First-principles data

We ran r²SCAN on MnCoGe (space group P-62m) and found that its interband ε2 (3 eV) is 18 and its interband ε2 (5 eV) is 11.
We ran r²SCAN on Cu1 Se2 Zn1 (space group Pmn21) and found that its interband ε2 (3 eV) is 0.96 and its interband ε2 (5 eV) is 4.9.
When Cu7 Sr2 (space group R-3m) is calculated with r²SCAN, the interband ε2 (3 eV) is 7.4 and the interband ε2 (5 eV) is 4.9.
When Rb2TaPo3O12 (space group R-3m) is calculated with r²SCAN, the interband ε2 (0.5 eV) is 0.38, the interband ε2 (0.75 eV) is 2.8, the interband ε2 (1 eV) is 4.0, the interband ε2 (1.25 eV) is 1.8, the interband ε2 (1.5 eV) is 2.1 and the interband ε2 (2 eV) is 2.6.